Computed values

crystal & space group & theory & result \\
\hline
C2CoLiO6 & R-3 & r2SCAN+U & EFG V$_{zz}$ (Li) -0.097 ×10²¹ V/m²; lithium electric field gradient (EFG) asymmetry parameter 0.00; absolute value of eQV_zz/h at the lithium nucleus 0.094 MHz; highest-frequency Li NQR line 0.047 MHz; EFG V$_{zz}$ (Co) 0.146 ×10²¹ V/m²; cobalt electric field gradient (EFG) asymmetry parameter 0.03 \\
Nb5Ru6Zn & Cmmm & r²SCAN & EFG V$_{zz}$ (Zn) 0.27 ×10²¹ V/m²; zinc electric field gradient (EFG) asymmetry parameter 0.64; absolute value of eQV_zz/h at the zinc nucleus 0.800 MHz; highest-frequency Zn NQR line 0.225 MHz \\
Al$_6$BFe$_{10}$ & P$\bar{3}$1m & r²SCAN & EFG V$_{zz}$ (Al) -1.69 ×10²¹ V/m²; aluminum electric field gradient (EFG) asymmetry parameter 0.82; absolute value of eQV_zz/h at the aluminum nucleus 6.01 MHz; highest-frequency Al NQR line 1.64 MHz; EFG V$_{zz}$ (B) -0.21 ×10²¹ V/m²; boron electric field gradient (EFG) asymmetry parameter 0.00 \\
CoFeO$_8$Sr$_4$ & Cmmm & r2SCAN+U & EFG V$_{zz}$ (Co) 10.6 ×10²¹ V/m²; cobalt electric field gradient (EFG) asymmetry parameter 0.00; absolute value of eQV_zz/h at the cobalt nucleus 108 MHz; highest-frequency Co NQR line 23.1 MHz; EFG V$_{zz}$ (Fe) 1.32 ×10²¹ V/m²; iron electric field gradient (EFG) asymmetry parameter 0.02 \\
Ta$_4$TiW$_5$ & P4/mmm & r²SCAN & EFG V$_{zz}$ (Ti) 0.59 ×10²¹ V/m²; titanium electric field gradient (EFG) asymmetry parameter 0.00; absolute value of eQV_zz/h at the titanium nucleus 3.53 MHz; highest-frequency Ti NQR line 0.756 MHz \\
CuO$_{12}$P$_3$TiZn & R3c & r²SCAN & EFG V$_{zz}$ (P) 1.70 ×10²¹ V/m²; phosphorus electric field gradient (EFG) asymmetry parameter 0.84 \\
As$_2$CaPt & P2/m & r²SCAN & EFG V$_{zz}$ (Ca) -1.05 ×10²¹ V/m²; calcium electric field gradient (EFG) asymmetry parameter 0.46; absolute value of eQV_zz/h at the calcium nucleus 1.04 MHz; highest-frequency Ca NQR line 0.218 MHz; EFG V$_{zz}$ (As) 17.6 ×10²¹ V/m²; arsenic electric field gradient (EFG) asymmetry parameter 0.13 \\
Mg2MnN3 & Cmc21 & r²SCAN & EFG V$_{zz}$ (Mg) 0.90 ×10²¹ V/m²; magnesium electric field gradient (EFG) asymmetry parameter 0.31; absolute value of eQV_zz/h at the magnesium nucleus 4.31 MHz; highest-frequency Mg NQR line 1.27 MHz; EFG V$_{zz}$ (Mn) 2.66 ×10²¹ V/m²; manganese electric field gradient (EFG) asymmetry parameter 0.30 \\
SSi$_3$Te$_4$Y$_8$ & R$\bar{3}$m & r2SCAN+rVV10 & EFG V$_{zz}$ (Si) -0.26 ×10²¹ V/m²; silicon electric field gradient (EFG) asymmetry parameter 0.90; EFG V$_{zz}$ (S) 0.35 ×10²¹ V/m²; sulfur electric field gradient (EFG) asymmetry parameter 0.00; absolute value of eQV_zz/h at the sulfur nucleus 0.588 MHz; highest-frequency S NQR line 0.294 MHz \\
F$_6$KLiRe & P$\bar{3}$1c & r²SCAN & EFG V$_{zz}$ (F) 10.3 ×10²¹ V/m²; fluorine electric field gradient (EFG) asymmetry parameter 0.18 \\
AsSe$_2$SiY$_4$ & P2/m & r²SCAN & EFG V$_{zz}$ (Si) 0.25 ×10²¹ V/m²; silicon electric field gradient (EFG) asymmetry parameter 0.66; EFG V$_{zz}$ (As) 1.41 ×10²¹ V/m²; arsenic electric field gradient (EFG) asymmetry parameter 0.35; absolute value of eQV_zz/h at the arsenic nucleus 10.6 MHz; highest-frequency As NQR line 5.43 MHz \\
SmPd2Ga & Pnma & r²SCAN & EFG V$_{zz}$ (Pd) -6.78 ×10²¹ V/m²; palladium electric field gradient (EFG) asymmetry parameter 0.74; absolute value of eQV_zz/h at the palladium nucleus 108 MHz; highest-frequency Pd NQR line 29.9 MHz; EFG V$_{zz}$ (Ga) 5.32 ×10²¹ V/m²; gallium electric field gradient (EFG) asymmetry parameter 0.11 \\